Relaxed structures from a DFT study of Zn on Ti's site in TiO2 (I41/amd)

They can include metastable forms and reference structures, such as a clean host or a free molecule. Learned potentials proposed many of the starting structures, and made any amorphous part.

A periodic cell (O108Ti53Zn), relaxed in HSE06:
162
Lattice="-3.7775 7.5551 9.5809 -7.5551 3.7775 -9.5809 -13.2214 -1.8888 4.7904" pbc="T T T"
O -15.137 2.849 -6.406
O -11.417 2.832 -6.337
O -7.626 2.836 -6.34
Ti -9.564 2.84 -5.976
Ti -13.271 2.87 -5.968
Ti -5.953 2.843 -5.769
O -13.253 4.735 -5.559
O -9.488 4.722 -5.558
O -16.927 2.841 -4.064
O -13.229 2.838 -3.991
O -9.447 2.837 -3.979
O -9.435 6.612 -4.022
O -5.735 2.837 -3.908
Ti -16.997 4.724 -3.596
Ti -13.216 4.732 -3.579
Ti -9.452 4.714 -3.586
O -15.113 4.743 -3.173
O -11.339 4.745 -3.174
O -7.564 4.754 -3.155
O -17.343 0.954 -1.849
O -9.404 0.948 -1.597
O -5.653 0.927 -1.589
O -1.891 0.959 -1.626
O -20.777 4.707 -1.623
O -17.005 4.698 -1.62
O -13.23 4.69 -1.612
O -9.45 4.71 -1.607
O -5.664 4.746 -1.588
O -13.223 8.485 -1.627
O -9.433 8.481 -1.641
O -13.135 0.943 -1.54
Ti -14.846 0.95 -1.158
Ti -7.509 0.943 -1.174
Ti -3.753 0.948 -1.18
Ti -18.901 4.719 -1.202
Ti -15.12 4.715 -1.205
Ti -7.573 4.71 -1.198
Ti -11.337 4.754 -1.183
Ti -11.322 8.552 -1.207
Ti -11.196 0.967 -1.134
O -15.149 2.803 -0.8
O -11.307 2.835 -0.774
O -7.538 2.836 -0.775
O -3.769 2.839 -0.781
O -18.884 6.604 -0.786
O -15.103 6.597 -0.789
O -11.343 6.598 -0.798
O -7.574 6.6 -0.789
O -18.941 2.848 -0.716
O -11.266 8.475 0.732
O -15.086 0.949 0.782
O -11.293 0.947 0.785
O -7.553 0.949 0.783
O -3.822 0.953 0.772
O -18.869 4.74 0.797
O -15.113 4.709 0.768
O -11.333 4.725 0.779
O -7.557 4.73 0.786
O -15.156 8.482 0.764
Ti -15.114 2.842 1.21
Ti -7.554 2.843 1.206
Ti -3.776 2.829 1.208
Ti -18.884 2.892 1.244
Ti -11.343 2.881 1.195
Ti -22.676 6.597 1.175
Ti -18.875 6.625 1.196
Ti -15.098 6.615 1.191
Ti -7.55 6.611 1.201
Ti -11.327 6.687 1.173
Ti -15.15 10.378 1.186
Zn -11.523 10.393 1.174
O -17.003 2.824 1.624
O -13.224 2.831 1.6
O -9.44 2.849 1.617
O -5.671 2.848 1.621
O -20.768 6.6 1.592
O -16.991 6.606 1.62
O -13.224 6.633 1.609
O -9.43 6.625 1.624
O -13.397 10.384 1.687
O -11.33 -0.934 3.152
O -15.113 2.848 3.166
O -7.558 2.845 3.176
O -3.782 2.836 3.171
O -11.336 2.859 3.17
O -18.879 6.594 3.164
O -15.11 6.608 3.17
O -11.333 6.63 3.172
O -7.556 6.632 3.175
Ti -20.784 6.557 3.542
Ti -13.205 -0.989 3.586
Ti -9.462 -0.881 3.55
Ti -16.997 2.823 3.606
Ti -13.218 2.809 3.599
Ti -1.881 2.827 3.585
Ti -9.453 2.86 3.576
Ti -5.671 2.853 3.592
Ti -16.995 6.579 3.583
Ti -13.219 6.595 3.592
Ti -9.46 6.617 3.59
Ti -5.674 6.623 3.59
O -20.742 8.497 3.941
O -13.227 0.964 3.985
O -9.47 0.966 3.99
O -16.992 4.724 4.018
O -13.225 4.733 4.004
O -9.449 4.732 4.01
O -5.671 4.733 4.004
O -17.013 8.492 4.04
O -13.253 8.5 4.031
O -9.486 8.488 4.076
O -13.155 -0.91 5.519
O -20.696 6.608 5.521
O -16.992 2.833 5.575
O -13.216 2.84 5.555
O -9.437 2.831 5.564
O -5.668 2.844 5.569
O -16.98 6.606 5.581
O -13.21 6.607 5.57
O -9.429 6.591 5.593
O -5.667 6.627 5.558
Ti -20.53 8.495 5.798
Ti -16.881 8.491 5.932
Ti -13.216 0.884 5.958
Ti -16.989 4.718 6.004
Ti -13.215 4.697 5.974
Ti -9.434 4.702 5.998
Ti -5.655 4.721 5.988
Ti -9.422 8.439 6.018
Ti -13.174 8.486 5.963
O -15.112 0.92 6.398
O -11.32 0.942 6.409
O -18.884 4.714 6.409
O -15.106 4.716 6.407
O -11.329 4.715 6.406
O -7.553 4.721 6.402
O -3.776 4.714 6.371
O -15.082 8.499 6.419
O -11.324 8.471 6.421
O -7.556 8.51 6.409
O -18.811 8.496 6.481
O -22.214 8.497 6.745
O -16.997 4.745 7.97
O -13.215 4.712 7.963
O -9.44 4.709 7.961
Ti -15.098 4.724 8.381
Ti -11.335 4.713 8.372
Ti -7.546 4.712 8.376
O -3.782 6.612 8.622
O -15.111 2.829 8.783
O -18.925 6.644 8.781
O -15.076 6.607 8.797
O -11.322 6.606 8.802
O -7.546 6.606 8.804
O -15.108 4.715 10.351
O -11.332 4.718 10.354
Ti -18.884 6.611 10.784
Ti -15.124 6.601 10.757
Ti -11.338 6.604 10.767
O -16.999 6.628 11.155
O -13.223 6.614 11.173
O -9.484 6.607 11.22

A periodic cell (O108Ti53Zn, charge -1, net moment 1 μB), relaxed in HSE06:
162
Lattice="-3.7775 7.5551 9.5809 -7.5551 3.7775 -9.5809 -13.2214 -1.8888 4.7904" pbc="T T T"
O -15.135 2.848 -6.404
O -11.417 2.83 -6.333
O -7.626 2.833 -6.338
Ti -9.563 2.84 -5.973
Ti -13.271 2.871 -5.966
Ti -5.953 2.842 -5.764
O -13.254 4.734 -5.558
O -9.489 4.72 -5.557
O -16.931 2.839 -4.062
O -13.23 2.835 -3.989
O -9.446 2.833 -3.975
O -9.435 6.609 -4.018
O -5.728 2.834 -3.903
Ti -16.997 4.73 -3.594
Ti -13.216 4.742 -3.578
Ti -9.454 4.725 -3.583
O -15.117 4.738 -3.172
O -11.341 4.738 -3.173
O -7.563 4.75 -3.154
O -17.342 0.95 -1.843
O -5.654 0.932 -1.586
O -9.41 0.954 -1.595
O -1.889 0.96 -1.623
O -20.78 4.707 -1.62
O -17.009 4.701 -1.618
O -13.232 4.699 -1.609
O -9.451 4.716 -1.604
O -5.663 4.745 -1.584
O -13.223 8.49 -1.624
O -9.431 8.482 -1.638
O -13.142 0.947 -1.537
Ti -7.518 0.939 -1.173
Ti -3.759 0.941 -1.181
Ti -14.855 0.95 -1.157
Ti -18.897 4.72 -1.199
Ti -15.117 4.712 -1.202
Ti -11.337 4.741 -1.182
Ti -7.575 4.704 -1.196
Ti -11.324 8.533 -1.207
Ti -11.205 0.96 -1.134
O -15.15 2.804 -0.8
O -11.31 2.839 -0.774
O -7.541 2.839 -0.773
O -3.769 2.841 -0.778
O -18.888 6.603 -0.785
O -15.109 6.599 -0.788
O -11.344 6.602 -0.797
O -7.572 6.602 -0.789
O -18.944 2.844 -0.713
O -11.266 8.476 0.735
O -15.094 0.95 0.783
O -11.296 0.951 0.787
O -7.553 0.952 0.787
O -3.823 0.955 0.776
O -18.865 4.739 0.8
O -15.115 4.711 0.77
O -11.334 4.728 0.78
O -7.558 4.733 0.789
O -15.155 8.484 0.768
Ti -15.119 2.841 1.213
Ti -7.558 2.84 1.207
Ti -3.777 2.83 1.209
Ti -18.889 2.893 1.248
Ti -11.35 2.877 1.197
Ti -22.679 6.603 1.177
Ti -18.88 6.624 1.196
Ti -15.104 6.612 1.192
Ti -7.553 6.609 1.204
Ti -11.332 6.684 1.174
Ti -15.153 10.377 1.187
Zn -11.526 10.391 1.173
O -17.001 2.823 1.626
O -13.221 2.831 1.6
O -5.671 2.85 1.623
O -9.439 2.851 1.618
O -20.765 6.597 1.592
O -16.989 6.606 1.621
O -13.222 6.634 1.611
O -9.43 6.627 1.625
O -13.397 10.387 1.691
O -11.327 -0.935 3.154
O -15.11 2.845 3.169
O -7.558 2.844 3.178
O -3.784 2.835 3.174
O -11.334 2.858 3.171
O -18.876 6.593 3.166
O -15.109 6.607 3.172
O -11.333 6.629 3.174
O -7.559 6.632 3.177
Ti -20.785 6.55 3.542
Ti -13.21 -1.005 3.586
Ti -9.464 -0.882 3.55
Ti -17 2.817 3.607
Ti -13.22 2.803 3.603
Ti -1.876 2.829 3.587
Ti -9.452 2.862 3.578
Ti -5.667 2.856 3.595
Ti -16.996 6.575 3.585
Ti -13.218 6.593 3.596
Ti -9.457 6.619 3.593
Ti -5.668 6.626 3.592
O -20.74 8.498 3.94
O -13.223 0.964 3.987
O -9.468 0.965 3.991
O -16.99 4.725 4.019
O -13.223 4.733 4.005
O -9.449 4.731 4.011
O -5.672 4.732 4.005
O -17.014 8.492 4.04
O -13.254 8.499 4.032
O -9.49 8.487 4.078
O -13.158 -0.911 5.523
O -20.7 6.609 5.522
O -16.994 2.834 5.578
O -13.219 2.839 5.556
O -9.439 2.828 5.566
O -5.667 2.841 5.572
O -16.983 6.605 5.583
O -13.212 6.604 5.571
O -9.427 6.588 5.595
O -5.669 6.625 5.561
Ti -20.533 8.497 5.796
Ti -16.886 8.499 5.933
Ti -13.216 0.885 5.958
Ti -16.989 4.721 6.005
Ti -13.213 4.704 5.976
Ti -9.434 4.709 6.002
Ti -5.658 4.729 5.991
Ti -9.427 8.445 6.026
Ti -13.178 8.497 5.968
O -15.114 0.92 6.4
O -11.324 0.941 6.41
O -18.886 4.716 6.411
O -15.109 4.716 6.408
O -11.333 4.714 6.406
O -7.554 4.717 6.403
O -3.775 4.71 6.372
O -15.088 8.496 6.42
O -11.327 8.467 6.422
O -7.556 8.506 6.411
O -18.816 8.495 6.48
O -22.213 8.495 6.751
O -17.002 4.746 7.972
O -13.219 4.715 7.965
O -9.443 4.714 7.964
Ti -15.092 4.723 8.382
Ti -11.332 4.712 8.374
Ti -7.547 4.706 8.378
O -3.779 6.612 8.623
O -15.112 2.827 8.784
O -18.925 6.643 8.781
O -15.077 6.609 8.797
O -11.326 6.608 8.803
O -7.55 6.609 8.806
O -15.108 4.716 10.354
O -11.33 4.72 10.358
Ti -18.89 6.613 10.788
Ti -15.131 6.601 10.76
Ti -11.343 6.602 10.768
O -16.997 6.627 11.155
O -13.22 6.616 11.173
O -9.481 6.609 11.222

A periodic cell (O108Ti53Zn, net moment 2 μB), relaxed in HSE06:
162
Lattice="-3.7775 7.5551 9.5809 -7.5551 3.7775 -9.5809 -13.2214 -1.8888 4.7904" pbc="T T T"
O -15.079 2.838 -6.423
O -11.313 2.833 -6.418
O -7.551 2.795 -6.37
Ti -13.234 2.831 -5.999
Ti -9.454 2.837 -5.969
Ti -5.674 2.839 -5.959
O -13.199 4.724 -5.573
O -9.424 4.729 -5.568
O -17.007 2.833 -4.012
O -13.229 2.836 -4.017
O -9.461 2.844 -4.013
O -5.672 2.84 -4.019
O -9.457 6.614 -4.006
O -20.765 2.826 -3.706
Ti -16.978 4.706 -3.605
Ti -13.217 4.718 -3.601
Ti -9.437 4.734 -3.581
O -15.113 4.725 -3.181
O -11.336 4.723 -3.174
O -7.557 4.728 -3.176
O -1.96 0.945 -1.667
O -17.013 0.947 -1.63
O -13.232 0.943 -1.623
O -5.688 0.945 -1.639
O -9.449 0.95 -1.627
O -17.007 4.724 -1.624
O -13.229 4.719 -1.621
O -9.445 4.722 -1.618
O -5.668 4.726 -1.619
O -20.775 4.769 -1.573
O -13.226 8.486 -1.616
O -9.439 8.493 -1.615
Ti -15.118 0.931 -1.199
Ti -11.331 0.939 -1.21
Ti -7.539 0.945 -1.212
Ti -3.738 0.945 -1.235
Ti -18.892 4.723 -1.169
Ti -15.119 4.719 -1.194
Ti -11.346 4.72 -1.205
Ti -7.557 4.72 -1.192
Ti -11.338 8.508 -1.206
O -18.901 2.838 -0.782
O -15.121 2.835 -0.784
O -11.341 2.828 -0.782
O -7.56 2.837 -0.784
O -3.801 2.839 -0.781
O -18.883 6.613 -0.782
O -15.118 6.607 -0.773
O -11.334 6.594 -0.764
O -7.55 6.612 -0.776
O -11.339 10.319 -0.685
O -15.13 0.948 0.764
O -11.313 0.944 0.77
O -3.763 0.947 0.774
O -7.535 0.952 0.77
O -18.877 4.722 0.781
O -15.109 4.715 0.777
O -11.338 4.692 0.781
O -7.551 4.719 0.776
O -11.329 8.434 0.845
O -15.072 8.499 0.785
Ti -18.885 2.835 1.212
Ti -15.115 2.823 1.192
Ti -11.327 2.798 1.196
Ti -7.555 2.827 1.194
Ti -3.795 2.817 1.184
Ti -11.324 6.537 1.211
Ti -22.656 6.631 1.198
Ti -18.877 6.628 1.201
Ti -15.105 6.607 1.196
Ti -7.554 6.607 1.197
Ti -11.333 10.248 1.199
Ti -15.134 10.398 1.183
O -16.999 2.832 1.617
O -13.222 2.81 1.632
O -9.439 2.827 1.617
O -5.659 2.837 1.609
O -20.774 6.61 1.615
O -16.994 6.615 1.613
O -13.222 6.579 1.624
O -9.442 6.576 1.618
O -13.204 10.436 1.596
O -11.26 -0.944 3.128
O -15.113 2.835 3.177
O -11.327 2.828 3.177
O -7.545 2.831 3.169
O -3.766 2.834 3.164
O -18.884 6.607 3.17
O -15.111 6.608 3.177
O -11.33 6.582 3.185
O -7.555 6.602 3.171
Zn -13.219 -0.949 3.612
Ti -9.48 -0.945 3.555
Ti -16.99 2.833 3.598
Ti -13.22 2.818 3.589
Ti -9.441 2.829 3.592
Ti -5.661 2.839 3.594
Ti -1.889 2.835 3.618
Ti -20.78 6.612 3.592
Ti -16.999 6.613 3.597
Ti -13.226 6.602 3.587
Ti -9.442 6.607 3.597
Ti -5.67 6.62 3.594
O -9.414 0.947 4.012
O -17.002 4.721 4.015
O -13.223 4.728 4.027
O -9.428 4.711 4.017
O -5.658 4.717 4.01
O -20.748 8.493 4.007
O -16.988 8.499 4.007
O -13.215 8.505 3.997
O -9.444 8.496 3.99
O -13.224 1.003 4.113
O -16.968 2.831 5.577
O -9.475 2.827 5.578
O -5.664 2.833 5.566
O -13.216 2.891 5.634
O -20.805 6.612 5.577
O -17.006 6.614 5.567
O -13.23 6.633 5.571
O -9.453 6.606 5.564
O -5.687 6.604 5.558
Ti -13.218 1.077 5.994
Ti -16.999 4.723 5.99
Ti -9.448 4.713 5.989
Ti -5.673 4.725 5.983
Ti -13.222 4.782 6.006
Ti -20.75 8.511 5.974
Ti -16.988 8.503 5.986
Ti -13.207 8.516 5.992
Ti -9.426 8.485 5.989
O -15.095 0.906 6.391
O -11.342 0.904 6.391
O -18.889 4.719 6.397
O -15.112 4.749 6.41
O -7.557 4.716 6.405
O -3.778 4.739 6.422
O -11.33 4.752 6.41
O -22.677 8.544 6.378
O -18.894 8.502 6.395
O -15.119 8.508 6.4
O -11.349 8.512 6.392
O -7.589 8.5 6.369
O -17.003 4.72 7.964
O -13.219 4.731 7.973
O -9.442 4.71 7.966
Ti -15.112 4.739 8.383
Ti -11.326 4.732 8.386
Ti -7.554 4.724 8.384
O -15.12 2.834 8.802
O -18.904 6.61 8.772
O -15.106 6.611 8.779
O -11.33 6.613 8.792
O -7.578 6.604 8.796
O -15.091 4.717 10.356
O -11.316 4.721 10.358
Ti -18.846 6.608 10.788
Ti -15.161 6.61 10.789
Ti -11.351 6.622 10.777
O -16.999 6.61 11.046
O -13.184 6.613 11.165
O -9.42 6.611 11.185

A periodic cell (O108Ti53Zn, charge -2), relaxed in HSE06:
162
Lattice="-3.7775 7.5551 9.5809 -7.5551 3.7775 -9.5809 -13.2214 -1.8888 4.7904" pbc="T T T"
O -15.088 2.833 -6.421
O -11.329 2.842 -6.4
O -7.552 2.815 -6.37
Ti -13.232 2.835 -5.997
Ti -9.445 2.824 -5.984
Ti -5.685 2.828 -5.989
O -13.221 4.723 -5.566
O -9.438 4.727 -5.565
O -17.019 2.834 -4.015
O -13.226 2.835 -4.009
O -9.452 2.841 -4.005
O -5.68 2.838 -4.013
O -9.45 6.616 -4.003
O -20.776 2.833 -3.819
Ti -16.999 4.713 -3.594
Ti -13.218 4.718 -3.592
Ti -9.447 4.718 -3.599
O -15.111 4.722 -3.175
O -11.334 4.727 -3.176
O -7.557 4.729 -3.176
O -1.959 0.944 -1.68
O -13.226 0.939 -1.62
O -5.683 0.944 -1.629
O -16.998 0.962 -1.619
O -9.447 0.951 -1.618
O -20.775 4.746 -1.578
O -16.992 4.715 -1.613
O -13.222 4.722 -1.619
O -9.444 4.718 -1.616
O -5.668 4.724 -1.618
O -13.226 8.483 -1.617
O -9.438 8.487 -1.615
Ti -15.122 0.937 -1.202
Ti -11.324 0.946 -1.201
Ti -7.537 0.946 -1.213
Ti -3.735 0.943 -1.228
Ti -18.898 4.729 -1.197
Ti -15.115 4.717 -1.196
Ti -11.335 4.732 -1.188
Ti -7.558 4.723 -1.202
Ti -11.332 8.537 -1.164
O -18.887 2.838 -0.778
O -15.099 2.837 -0.78
O -11.341 2.83 -0.784
O -7.556 2.836 -0.785
O -3.788 2.84 -0.777
O -18.873 6.612 -0.774
O -15.11 6.606 -0.772
O -11.332 6.589 -0.764
O -7.553 6.608 -0.779
O -11.333 10.314 -0.714
O -15.136 0.949 0.765
O -11.31 0.946 0.765
O -3.753 0.947 0.776
O -7.533 0.951 0.771
O -18.884 4.724 0.786
O -15.113 4.717 0.782
O -11.336 4.699 0.783
O -7.552 4.719 0.775
O -15.103 8.494 0.782
O -11.335 8.456 0.818
Ti -18.884 2.831 1.193
Ti -15.099 2.827 1.2
Ti -11.339 2.833 1.196
Ti -7.553 2.826 1.195
Ti -3.771 2.822 1.196
Ti -22.673 6.615 1.199
Ti -18.884 6.612 1.199
Ti -15.103 6.609 1.202
Ti -11.336 6.623 1.199
Ti -7.557 6.607 1.197
Ti -15.11 10.395 1.2
Ti -11.336 10.432 1.198
O -17.002 2.832 1.616
O -13.223 2.809 1.62
O -9.438 2.826 1.614
O -5.661 2.836 1.614
O -20.772 6.615 1.617
O -16.996 6.608 1.621
O -13.227 6.589 1.626
O -9.442 6.59 1.619
O -13.223 10.365 1.631
O -11.258 -0.944 3.11
O -15.116 2.843 3.174
O -11.325 2.841 3.173
O -7.551 2.833 3.168
O -3.781 2.822 3.176
O -18.885 6.609 3.176
O -15.113 6.612 3.181
O -11.332 6.608 3.187
O -7.556 6.596 3.17
Zn -13.219 -0.947 3.593
Ti -9.482 -0.945 3.56
Ti -16.998 2.832 3.593
Ti -13.22 2.791 3.624
Ti -9.446 2.828 3.589
Ti -5.661 2.838 3.592
Ti -1.881 2.845 3.598
Ti -20.781 6.616 3.593
Ti -17 6.614 3.598
Ti -13.223 6.593 3.61
Ti -9.451 6.607 3.594
Ti -5.673 6.621 3.593
O -9.427 0.949 4.013
O -17.001 4.724 4.015
O -13.221 4.738 4.025
O -9.434 4.717 4.012
O -5.659 4.715 4.009
O -20.764 8.493 4.011
O -16.995 8.5 4.012
O -13.228 8.503 4.014
O -9.429 8.495 4.003
O -13.221 1.015 4.076
O -16.998 2.836 5.57
O -9.445 2.833 5.569
O -5.666 2.834 5.571
O -13.219 2.871 5.605
O -20.78 6.607 5.57
O -17.006 6.613 5.572
O -13.226 6.625 5.577
O -9.457 6.603 5.565
O -5.689 6.603 5.555
Ti -13.221 0.892 5.986
Ti -16.997 4.718 5.993
Ti -13.219 4.699 5.991
Ti -9.439 4.717 5.988
Ti -5.657 4.722 5.99
Ti -20.78 8.507 5.988
Ti -16.995 8.502 5.995
Ti -13.214 8.492 5.988
Ti -9.421 8.497 5.986
O -15.115 0.971 6.421
O -11.325 0.967 6.422
O -18.89 4.718 6.401
O -15.115 4.735 6.409
O -11.325 4.735 6.412
O -7.554 4.723 6.408
O -3.778 4.742 6.411
O -22.661 8.476 6.416
O -18.893 8.506 6.399
O -15.117 8.508 6.402
O -11.346 8.505 6.4
O -7.593 8.498 6.371
O -17.003 4.722 7.965
O -13.217 4.707 7.974
O -9.439 4.713 7.965
Ti -15.105 4.74 8.385
Ti -11.329 4.73 8.383
Ti -7.55 4.724 8.388
O -15.128 2.833 8.806
O -18.912 6.609 8.765
O -15.092 6.608 8.766
O -11.33 6.61 8.79
O -7.563 6.603 8.804
O -15.086 4.718 10.351
O -11.312 4.72 10.358
Ti -18.836 6.61 10.781
Ti -15.155 6.614 10.779
Ti -11.345 6.614 10.779
O -16.999 6.611 11.006
O -13.178 6.614 11.159
O -9.421 6.614 11.194
